Calculated properties

Mg3PoO6 in R-3
functional: DFT-r2SCAN
effective mass of holes in the a–b plane: 4.8 m0
hole effective mass along the c axis: 4.8 m0